We ran r2SCAN on Pd5Ni4 (No. 71) (uniaxial strain ε = -2% along [100]) and found that its lattice parameter a is 2.663 Å, its b-axis lattice constant is 8.080 Å, its lattice constant c is 11.05 Å, its D_calc is 10.71 g/cc, its average nearest-neighbor distance is 2.576 Å and its distance from palladium to the closest atom in its first coordination shell is 2.553 Å.

We ran r2SCAN+D3(BJ) on C5H4N2Se2 (No. 11) (external pressure of 1.5 GPa) and found that its lattice parameter a is 6.546 Å, its b-axis lattice constant is 5.530 Å, its lattice constant c is 8.141 Å, its D_calc is 2.900 g/cc, its average nearest-neighbor distance is 1.257 Å and its distance from selenium to the closest atom in its first coordination shell is 1.842 Å.

We ran HSE06 on Cu2AlGaSe4 (No. 82) and found that its lattice parameter a is 5.654 Å, its lattice constant c is 11.09 Å, its D_calc is 5.056 g/cc and its average nearest-neighbor distance is 2.419 Å.

When Ta2NbMo5 (I4/mmm) is calculated with r2SCAN, the lattice parameter a is 4.526 Å, the lattice constant c is 12.80 Å, the D_calc is 11.84 g/cc and the average nearest-neighbor distance is 2.765 Å.

When rhodium is calculated with r2SCAN, the lattice parameter a is 3.805 Å, the D_calc is 12.41 g/cc, the average nearest-neighbor distance is 2.690 Å and the minimum pair distance r_min around Rh sites is 2.690 Å. In experiments on Rh (Fm-3m), a = 3.8 Å (cubic close packed, electrolytically deposited) and the density is 12.44 g/cm³ (at STP).

We ran r2SCAN on BaAgNiAl5 (No. 12) and found that its lattice parameter a is 8.364 Å, its b-axis lattice constant is 10.21 Å, its lattice constant c is 8.348 Å, its D_calc is 4.684 g/cc, its average nearest-neighbor distance is 2.562 Å and its β angle of the conventional unit cell is 119.3 deg.

We ran r2SCAN on MgZr3N4 (No. 139) and found that its lattice parameter a is 4.530 Å, its lattice constant c is 9.104 Å, its D_calc is 6.294 g/cc and its average nearest-neighbor distance is 2.256 Å.

We ran HSE06 on magnesium boron nitride (No. 123) ((001) plane strained biaxially by +2%) and found that its lattice parameter a is 3.138 Å, its lattice constant c is 7.803 Å, its D_calc is 2.718 g/cc, its average nearest-neighbor distance is 1.748 Å, its distance from nitrogen to the closest atom in its first coordination shell is 1.340 Å and its first-shell N bond distance (max.) is 2.219 Å. In the lab, Mg3BN3 (hexagonal, Mg3BN3(I), low-pressure phase, P63/mmc) shows a density of 2.39 g/cm³.

When C4H12F4O2Te2Pb2 (No. 2) (external pressure of 4.5 GPa) is calculated with r2SCAN+rVV10, the lattice parameter a is 5.671 Å, the b-axis lattice constant is 6.957 Å, the lattice constant c is 7.466 Å, the D_calc is 5.298 g/cc, the average nearest-neighbor distance is 1.452 Å and the average first-shell bond length around the Te site is 1.888 Å.

When Cu2CdGeSe2Te2 (Fmm2) (-1.6% uniaxial strain along [100]) is calculated with r2SCAN, the lattice parameter a is 8.314 Å, the b-axis lattice constant is 8.492 Å, the lattice constant c is 11.64 Å, the D_calc is 5.861 g/cc, the average nearest-neighbor distance is 2.495 Å and the distance from tellurium to the closest atom in its first coordination shell is 2.551 Å.

When HfTa2Pt2S10 (No. 12) (external pressure of 1.5 GPa) is calculated with r2SCAN+D3(BJ), the lattice parameter a is 12.76 Å, the b-axis lattice constant is 3.464 Å, the lattice constant c is 13.14 Å, the D_calc is 7.175 g/cc, the average nearest-neighbor distance is 2.405 Å and the distance from tantalum to the closest atom in its first coordination shell is 2.401 Å.

When Ir2AgCu3Al2 (No. 160) ((0001) plane strained biaxially by +2%) is calculated with r2SCAN, the lattice parameter a is 4.330 Å, the lattice constant c is 20.30 Å, the D_calc is 11.13 g/cc, the average nearest-neighbor distance is 2.498 Å, the distance from silver to the closest atom in its first coordination shell is 2.544 Å and the first-shell Ag bond distance (max.) is 2.663 Å.

We ran r2SCAN on Ti3Mo4 (I4/mmm) (-1.6% biaxial strain in the (001) plane) and found that its lattice parameter a is 3.091 Å, its lattice constant c is 22.98 Å, its D_calc is 7.976 g/cc, its average nearest-neighbor distance is 2.686 Å, its distance from titanium to the closest atom in its first coordination shell is 2.719 Å and its first-shell Ti bond distance (max.) is 3.509 Å.

When Fe6C3N2 (No. 166) (external pressure of 6 GPa) is calculated with r2SCAN, the lattice parameter a is 3.157 Å, the lattice constant c is 33.80 Å, the D_calc is 6.815 g/cc, the average nearest-neighbor distance is 1.820 Å, the distance from carbon to the closest atom in its first coordination shell is 1.823 Å and the first-shell C bond distance (max.) is 1.988 Å.

We ran r2SCAN on Ru3Ni2Cu (No. 99) and found that its lattice parameter a is 2.633 Å, its lattice constant c is 10.70 Å, its D_calc is 10.84 g/cc, its average nearest-neighbor distance is 2.545 Å, its distance from nickel to the closest atom in its first coordination shell is 2.478 Å and its first-shell Ni bond distance (max.) is 2.633 Å.

We ran r2SCAN+D3(BJ) on W3VS6Se2 (No. 156) (external pressure of 2 GPa) and found that its lattice parameter a is 3.182 Å, its lattice constant c is 24.32 Å, its D_calc is 7.421 g/cc, its average nearest-neighbor distance is 2.404 Å, its distance from sulfur to the closest atom in its first coordination shell is 2.327 Å and its first-shell S bond distance (max.) is 2.405 Å.